Q: What does HSE06 ΔSCF on r²SCAN+rVV10 geometries give for a Cl atom (bonded to H and 3 F) of intact adsorbed ClF3 on Si₀.₅Ge₀.₅(100) with all dimers as OH–Si–Ge–H, alternating in orientation along the row (coverage 0.82 × 10¹⁴ cm⁻²) (remark: one random arrangement of the alloy; at best metastable, as a reacted form is lower; less sure, as electrons probably drifted into a level that the hole pulls down)?
A: The binding energy Eb of the chlorine 2p3/2 level with respect to the vacuum level of the surface without adsorbates (calibrated to one measured line) is 206.89 eV.

Q: What does HSE06 ΔSCF on r²SCAN+rVV10 geometries give for a Cl atom (bonded to Ta; Cl-Ta 2.32 Å) of intact adsorbed TaCl5 on bare m-HfO₂(1̄11) surface (coverage 0.76 × 10¹⁴ cm⁻²) (remark: its lab check passed, but had no case like this)?
A: The binding energy Eb of the chlorine 2p3/2 level with respect to the vacuum level of the surface without adsorbates (calibrated to one measured line) is 203.85 eV.

Q: What does RPBE ΔSCF on r²SCAN+rVV10 geometries give for a Cl atom (in Cl3Ti; bonded to Ti) of the adsorbed product of the step TiCl4 → TiCl3* + Cl* on half-monolayer (2×1) phase of O in triply coordinated sites on W(110) (coverage 0.88 × 10¹⁴ cm⁻²) (remark: its lab check passed, but had no case like this; the product may have lower forms)?
A: The Cl 2p3/2 binding energy (referenced to the Fermi level, calibrated to one measured line) is 198.30 eV.

Q: What does PBEsol ΔSCF on r²SCAN+rVV10 geometries give for a Cl atom (bonded to B; accepting an H bond from O; one of 3 alike) of intact adsorbed BCl3 on AlN(10-10), with one OH on each top Al and one H on each top N (coverage 1.08 per nm²) (remark: its lab check passed, but had no case like this; the surface is metastable, as it has a lower form; a bond of the surface opens)?
A: The binding energy Eb of the chlorine 2p3/2 level with respect to the vacuum level of the surface without adsorbates (calibrated to one measured line) is 203.37 eV.

Q: What does RPBE ΔSCF on r²SCAN+rVV10 geometries give for a Cl atom (bonded to Mo, and to Si and Co of the surface) of intact adsorbed MoOCl4 on clean CoSi₂(111) surface with Si–Co–Si trilayer termination (coverage 0.91 × 10¹⁴ cm⁻²) (remark: its lab check passed, but had no case like this; partly dissociated, with a bond stretched by over 18%; at best metastable, as a reacted form is lower)?
A: The Cl 2p3/2 binding energy (referenced to the Fermi level, calibrated to one measured line) is 198.59 eV.

Task: estimate the r²SCAN ΔSCF on r²SCAN+rVV10 geometries result for a Cl atom (bonded to 3 Rh of the surface) of the adsorbed product of the step TaCl5 → TaCl4* + Cl* on adsorbate-free Rh (111) facet (coverage 1.01 × 10¹⁴ cm⁻²) (remark: its lab check passed, but had no case like this; the product may have lower forms).
Answer: Cl 2p3/2 binding energy (referenced to the Fermi level, calibrated to one measured line) 198.52 eV

Q: What does HSE06 ΔSCF on r²SCAN+rVV10 geometries give for a Cl atom (in Cl3HOV; bonded to V; accepting 2 H bonds from O) of the adsorbed product of the step O-H* + VOCl3 → O-VCl3(OH)* on α-cristobalite SiO₂(101) slab with single (Q3) silanols at a coverage of 4.9 nm⁻² (coverage 0.61 × 10¹⁴ cm⁻²) (remark: its lab check passed, but had no case like this; the product may have lower forms)?
A: The binding energy Eb of the chlorine 2p3/2 level with respect to the vacuum level of the surface without adsorbates (calibrated to one measured line) is 203.88 eV.

Task: estimate the r²SCAN ΔSCF on r²SCAN+rVV10 geometries result for a Cl atom (in Cl4W; bonded to W, and to Cu of the surface; one of 3 alike) of the adsorbed product of the step WCl5 → WCl4* + Cl* on adsorbate-free Cu (111) facet (coverage 1.14 × 10¹⁴ cm⁻²) (remark: its lab check passed, but had no case like this; may be in another magnetic state; the product may have lower forms).
Answer: Cl 2p3/2 binding energy (referenced to the Fermi level, calibrated to one measured line) 198.09 eV

Q: What does RPBE ΔSCF on r²SCAN+rVV10 geometries give for a Cl atom (in Cl3Ti; bonded to Ti, and to Ti of the surface; one of 3 alike) of the adsorbed product of the step TiCl4 → TiCl3* + Cl* on bare TiN(100) surface (coverage 0.86 × 10¹⁴ cm⁻²) (remark: its lab check passed, but had no case like this; not fully relaxed in its magnetic state; the product may have lower forms)?
A: The Cl 2p3/2 binding energy (referenced to the Fermi level, calibrated to one measured line) is 199.30 eV.

Task: estimate the r²SCAN ΔSCF on r²SCAN+rVV10 geometries result for a Cl atom (in Cl4Si2; bonded to Si, and to La of the surface; one of 2 alike) of reacted Si2Cl6 (split into Cl4Si2 (on La and O) and 2 × Cl (on La)) on bare hexagonal La₂O₃(0001) surface (coverage 0.83 × 10¹⁴ cm⁻²) (remark: its lab check passed, but had no case like this; other products may be lower; a little less sure, as it converged slowly).
Answer: binding energy Eb of the chlorine 2p3/2 level with respect to the vacuum level of the surface without adsorbates (calibrated to one measured line) 204.22 eV

Q: What does r²SCAN ΔSCF on r²SCAN+rVV10 geometries give for a Cl atom (bonded to 2 Zn of the surface; accepting an H bond from O) of reacted HCl (split into Cl (on Zn) and H (on O)) on hydroxylated wurtzite ZnO(0001), with 5.6 bridging OH per nm² (coverage 0.92 per nm²) (remark: its lab check passed, but had no case like this; the slab has an unscreened polarization field; the slab's own field lowers the top's lines by roughly 0.2 eV against the substrate's; other products may be lower)?
A: The binding energy Eb of the chlorine 2p3/2 level with respect to the vacuum level of the surface without adsorbates (calibrated to one measured line) is 201.89 eV.

Task: estimate the HSE06 ΔSCF on r²SCAN+rVV10 geometries result for a Cl atom (in Cl5Si2; bonded to Si; one of 5 alike) of reacted Si2Cl6 (split into Cl5Si2 (on As) and Cl (on Ga)) on bare In₀.₅Ga₀.₅As(110) surface (coverage 0.69 × 10¹⁴ cm⁻²) (remark: its lab check passed, but had no case like this; the alloy is an ordered stand-in; other products may be lower).
Answer: binding energy Eb of the chlorine 2p3/2 level with respect to the vacuum level of the surface without adsorbates (calibrated to one measured line) 205.14 eV